Computed values

| Crystal | Space group | System | Method | Remark | Result |
|---|---|---|---|---|---|
| Al7BN8 | Cm | Pd dopant on a B site, ordered phase of the alloy | r²SCAN | this charge state isn't settled | Q_Bader(Pd), q = 0 0.77 e; Q_Bader(Pd), q = -1 0.58 e |
| wurtzite CdSe | P63mc | Pd dopant on a Cd site | r²SCAN+rVV10 | this charge state isn't settled | Q_Bader(Pd), q = +1 0.37 e |
| HfO4Zr | Cmmm | Pd dopant on a Zr site | r²SCAN | - | Q_Bader(Pd), q = 0 1.57 e; Q_Bader(Pd), q = -1 1.36 e; Q_Bader(Pd), q = -2 1.13 e; Q_Bader(Pd), q = -3 0.69 e; Q_Bader(Pd), q = -4 0.11 e |